First-principles data

amorphous Ga-Zn oxide (Ga:Zn = 2:1), O atom (bonded to 2 Ga; 3.01 Å from the defect) at interstitial H (charge -1; as H on metal; nearest metals Ga at 1.6 Å, Ga at 2.7 Å, Zn at 3.0 Å, Zn at 3.0 Å and Ga at 3.1 Å) by r²SCAN (remark: not checked against measurements; a learned potential made the glass; usually not the lowest form at this charge; without the cell's charged background, about 0.2 eV higher per unit of positive charge; with the core hole its sign may differ) => initial-state O 1s binding-energy shift (relative to its element's mean in the defect-free film) -0.36 eV, initial-state O 1s binding-energy shift (relative to the same atom without the defect) -0.06 eV
amorphous phase of In-Ga-Zn-O with 1:2:1 cation stoichiometry, O atom (bonded to 1 In and 2 Ga; 3.78 Å from the defect) at an O vacancy with two H 2.2 and 4.7 Å away (charge +2; as one H on metal and a hydroxyl; the missing O was bonded to 2 In, 1 Ga and 1 Zn; the metals nearest to the vacant site are Zn at 2.0 Å, Ga at 2.1 Å, In at 2.5 Å, In at 2.9 Å and Ga at 3.2 Å) by r²SCAN (remark: not checked against measurements; a learned potential made the glass; without the cell's charged background, about 0.2 eV higher per unit of positive charge; with the core hole its sign may differ) => initial-state O 1s binding-energy shift (relative to its element's mean in the defect-free film) 0.09 eV, initial-state O 1s binding-energy shift (relative to the same atom without the defect) 0.31 eV
indium gallium oxide (amorphous, 1 In per 1 Ga), O atom (bonded to 2 Ga; to 1 In and 2 Ga without the defect; 1.87 Å from the defect) at an O vacancy with one H 4.3 Å away (charge -1; as H on metal; the missing O was bonded to 1 In and 2 Ga; the metals nearest to the vacant site are Ga at 1.6 Å, Ga at 1.7 Å, In at 1.8 Å, Ga at 2.7 Å and Ga at 4.2 Å) by r²SCAN (remark: not checked against measurements; a learned potential made the glass; metals trap two of the electrons, and in HSE06 such forms are almost never as stable as charge +1; without the cell's charged background, about 0.2 eV higher per unit of positive charge; with the core hole its sign may differ) => initial-state O 1s binding-energy shift (relative to its element's mean in the defect-free film) -0.41 eV, initial-state O 1s binding-energy shift (relative to the same atom without the defect) -0.06 eV
indium zinc oxide (amorphous, 1 In per 2 Zn), O atom (bonded to 1 In and 2 Zn; 3.94 Å from the defect) at an O vacancy (charge 0; the missing O was bonded to 2 In and 2 Zn; nearest metals Zn at 1.7 Å, In at 2.1 Å, In at 2.1 Å, Zn at 2.7 Å and Zn at 3.3 Å) by r²SCAN (remark: not checked against measurements; a learned potential made the glass; it may ionize in a larger cell; with the core hole its sign may differ) => initial-state O 1s binding-energy shift (relative to its element's mean in the defect-free film) -0.32 eV, initial-state O 1s binding-energy shift (relative to the same atom without the defect) -0.01 eV
amorphous In-Ga-Zn oxide (In:Ga:Zn = 4:1:1), O atom (bonded to 2 In and 2 Zn; 3.33 Å from the defect) at an O vacancy holding two H (charge +2; as one H on metal and a hydroxyl; the missing O was bonded to 4 In; nearest metals In at 2.1 Å, In at 2.3 Å, In at 2.5 Å, In at 2.6 Å and Ga at 3.3 Å) by r²SCAN (remark: not checked against measurements; a learned potential made the glass; without the cell's charged background, about 0.2 eV higher per unit of positive charge; with the core hole its sign may differ) => initial-state O 1s binding-energy shift (relative to its element's mean in the defect-free film) 0.06 eV, initial-state O 1s binding-energy shift (relative to the same atom without the defect) -0.06 eV
indium zinc oxide (amorphous, 1 In per 3 Zn), O atom (bonded to 2 In and 2 Zn; 2.86 Å from the defect) at an O vacancy holding one H (charge -1; as H on metal; the missing O was bonded to 2 In and 2 Zn; nearest metals Zn at 1.9 Å, In at 1.9 Å, Zn at 2.1 Å, In at 2.4 Å and Zn at 2.7 Å) by r²SCAN (remark: not checked against measurements; a learned potential made the glass; it may ionize in a larger cell; metals trap two of the electrons, and in HSE06 such forms are almost never as stable as charge +1; without the cell's charged background, about 0.2 eV higher per unit of positive charge; with the core hole its sign may differ) => initial-state O 1s binding-energy shift (relative to its element's mean in the defect-free film) 0.20 eV, initial-state O 1s binding-energy shift (relative to the same atom without the defect) -0.09 eV
amorphous phase of In-Ga-Zn-O with 2:1:3 cation stoichiometry, O atom (bonded to 2 In and 2 Zn; 3.80 Å from the defect) at interstitial H (charge +1; as a hydroxyl; nearest metals Zn at 2.4 Å, Zn at 2.4 Å, In at 2.5 Å, In at 2.6 Å and In at 2.7 Å) by r²SCAN (remark: not checked against measurements; a learned potential made the glass; without the cell's charged background, about 0.2 eV higher per unit of positive charge; with the core hole its sign may differ) => initial-state O 1s binding-energy shift (relative to its element's mean in the defect-free film) -0.32 eV, initial-state O 1s binding-energy shift (relative to the same atom without the defect) 0.34 eV
amorphous Ga₂O₃ (a-Ga₂O₃), O vacancy (charge 0) by r²SCAN (remark: not checked against measurements; a learned potential made the glass; with the core hole its sign may differ; some sites include a lasting rearrangement of the glass) => initial-state O 1s binding-energy shift (averaged over the O within 4 Å of the defect, relative to the same atoms without it, mean over 33 sites) 0.01 eV, initial-state O 1s binding-energy shift (averaged over the O within 4 Å of the defect, relative to the same atoms without it, lowest of 33 sites) -0.22 eV, initial-state O 1s binding-energy shift (averaged over the O within 4 Å of the defect, relative to the same atoms without it, highest of 33 sites) 0.15 eV, scatter (1σ) of the initial-state O 1s binding-energy shift (among 33 sites, each averaged over the O within 4 Å of the defect, relative to the same atoms without it) 0.09 eV
amorphous phase of In-Ga-Zn-O with 1:4:1 cation stoichiometry, O atom (bonded to 1 In and 2 Ga; 2.62 Å from the defect) at interstitial H (charge +1; as a hydroxyl; nearest metals Ga at 2.5 Å, Ga at 2.5 Å, Ga at 2.8 Å, Ga at 2.8 Å and In at 3.0 Å) by r²SCAN (remark: not checked against measurements; a learned potential made the glass; without the cell's charged background, about 0.2 eV higher per unit of positive charge; with the core hole its sign may differ) => initial-state O 1s binding-energy shift (relative to its element's mean in the defect-free film) -0.66 eV, initial-state O 1s binding-energy shift (relative to the same atom without the defect) 0.04 eV
gallium zinc oxide (amorphous, 1 Ga per 5 Zn), O atom (bonded to 1 Ga and 3 Zn; 2.79 Å from the defect) at an O vacancy holding two H (charge +2; as one H on metal and a hydroxyl; the missing O was bonded to 4 Zn; nearest metals Zn at 1.9 Å, Zn at 1.9 Å, Zn at 2.3 Å, Zn at 2.9 Å and Zn at 3.1 Å) by r²SCAN (remark: not checked against measurements; a learned potential made the glass; without the cell's charged background, about 0.2 eV higher per unit of positive charge; with the core hole its sign may differ) => initial-state O 1s binding-energy shift (relative to its element's mean in the defect-free film) 0.67 eV, initial-state O 1s binding-energy shift (relative to the same atom without the defect) 0.65 eV
amorphous phase of In-Ga-Zn-O with 1:1:4 cation stoichiometry, O atom (bonded to 2 In and 2 Zn; 3.33 Å from the defect) at an O vacancy holding one H (charge +1; as H on metal; the missing O was bonded to 1 In and 2 Zn; nearest metals Zn at 1.7 Å, Zn at 1.7 Å, Zn at 2.8 Å, In at 3.0 Å and In at 3.3 Å) by r²SCAN (remark: not checked against measurements; a learned potential made the glass; includes a lasting rearrangement of the glass; without the cell's charged background, about 0.2 eV higher per unit of positive charge; with the core hole its sign may differ) => initial-state O 1s binding-energy shift (relative to its element's mean in the defect-free film) 0.23 eV, initial-state O 1s binding-energy shift (relative to the same atom without the defect) -0.20 eV
indium zinc oxide (amorphous, 1 In per 5 Zn), O atom (neighbours Zn at 2.00 Å (which has 5 O), Zn at 2.02 Å (5 O), Zn at 2.06 Å (4 O), Zn at 2.17 Å (5 O), In at 2.17 Å (6 O)), defect-free, quenched sample 3 by r²SCAN (remark: not checked against measurements; a learned potential made the glass) => initial-state O 1s binding-energy shift (relative to its element's mean in the defect-free film) -0.68 eV
amorphous In-Ga-Zn oxide (In:Ga:Zn = 3:2:1), O atom (neighbours Ga at 1.83 Å (which has 4 O), Zn at 1.94 Å (4 O), In at 2.35 Å (6 O), In at 2.50 Å (6 O); 2.53 Å from the defect) at an O vacancy (charge +2; the missing O was bonded to 2 In and 1 Ga; nearest metals Ga at 2.3 Å, In at 2.5 Å, In at 2.6 Å, Zn at 2.9 Å and In at 3.1 Å) by r²SCAN (remark: not checked against measurements; a learned potential made the glass; without the cell's charged background, about 0.2 eV higher per unit of positive charge; with the core hole its sign may differ) => initial-state O 1s binding-energy shift (relative to its element's mean in the defect-free film) 0.36 eV, initial-state O 1s binding-energy shift (relative to the same atom without the defect) 0.56 eV
low-density non-crystalline InGaZnO₄ (mass density 5.53 g/cm³), O atom (bonded to 1 In and 3 Zn; 3.71 Å from the defect) at interstitial H (charge +1; as a hydroxyl; nearest metals Zn at 2.4 Å, Ga at 2.7 Å, Zn at 2.8 Å, Ga at 2.8 Å and Zn at 2.9 Å) by r²SCAN (remark: not checked against measurements; a learned potential made the glass; without the cell's charged background, about 0.2 eV higher per unit of positive charge; with the core hole its sign may differ) => initial-state O 1s binding-energy shift (relative to its element's mean in the defect-free film) -0.29 eV, initial-state O 1s binding-energy shift (relative to the same atom without the defect) 0.05 eV
indium gallium oxide (amorphous, 1 In per 5 Ga), O atom (bonded to 1 In and 2 Ga; 2.90 Å from the defect) at an O vacancy holding one H (charge -1; as H on metal; the missing O was bonded to 1 In and 2 Ga; nearest metals Ga at 1.4 Å, Ga at 1.6 Å, In at 2.4 Å, Ga at 2.8 Å and Ga at 3.4 Å) by r²SCAN (remark: not checked against measurements; a learned potential made the glass; metals trap two of the electrons, and in HSE06 such forms are almost never as stable as charge +1; without the cell's charged background, about 0.2 eV higher per unit of positive charge; with the core hole its sign may differ) => initial-state O 1s binding-energy shift (relative to its element's mean in the defect-free film) -0.68 eV, initial-state O 1s binding-energy shift (relative to the same atom without the defect) -0.23 eV
amorphous phase of In-Ga-Zn-O with 1:1:2 cation stoichiometry, O atom (bonded to 3 In and 1 Zn; 2.69 Å from the defect) at interstitial H (charge -1; as H on metal; nearest metals Ga at 1.7 Å, In at 1.9 Å, Zn at 2.8 Å, Zn at 2.9 Å and Zn at 3.2 Å) by r²SCAN (remark: not checked against measurements; a learned potential made the glass; usually not the lowest form at this charge; without the cell's charged background, about 0.2 eV higher per unit of positive charge; with the core hole its sign may differ) => initial-state O 1s binding-energy shift (relative to its element's mean in the defect-free film) -0.40 eV, initial-state O 1s binding-energy shift (relative to the same atom without the defect) -0.20 eV